At the DFT-r2SCAN level, CBrF3 (Cmc2_1, orthorhombic) shows a clamped-ion permittivity ε_∞ computed with the r2SCAN functional of 2.19.